DFT results

With HSE06 on r²SCAN+rVV10 geometries, we obtain for the polar Pca2₁ phase of Hf₀.₅Zr₀.₅O₂ with 6.25 cat.% Ho and compensating vacancies on 1.56% of O sites (stress-free, one Hf₁₅Zr₁₅Ho₂O₆₃ SQS, homogeneous ferroelectric reversal, oxygen shifting across the cation planes via the Pbcm phase) (remark: 4f levels left out) a computed E_g (at the transition state) of 4.84 eV.
Calculations on interstitial Zn in rutile TiO2 (P42/mnm) with HSE06 (remark: a lower state may be missing; the host's gap is unsure; this method missed its lab check) yield a (+2/+1) double donor level below the conduction band of 0.17 eV.
With optB86b-vdW on r²SCAN geometries, we obtain for vacancy-mediated Fe diffusion in NbSi₂ (P6₂22) (substitutional on the Nb site, paired with a Nb vacancy, chemical potentials limited by the elemental phases or spontaneous vacancy formation, competing compounds neglected) (remark: the same calculation in r2SCAN missed its lab check; an upper bound; diffusion in real samples may be far faster) a diffusion activation energy at the equilibrium vacancy concentration under Nb-rich conditions of 8.04 eV and a diffusion activation energy at the equilibrium vacancy concentration under Si-rich conditions of 6.45 eV.
Calculations on a Zn substitutional on Ge in rutile GeO₂ (charge 0, spin 1, about Cs symmetry, nucleus: O with 2 Ge at 1.83 Å and 1 Zn at 1.98 Å, 2.81 Å from the atom with the most spin, mean of 2 alike) with HSE06 yield an isotropic ¹⁷O hyperfine constant A_iso of -9.42 MHz, an A_dip(¹⁷O) (A∥ = A_iso + 2A_dip) of -5.45 MHz, a ¹⁷O nuclear quadrupole coupling e²Qq/h of 7.65 MHz, an EFG asymmetry (V_xx − V_yy)/V_zz of 0.26, a local spin population from Voronoi analysis of 0.068 electrons and a spin-up minus spin-down s occupation in the atom's PAW sphere of 0.003 electrons.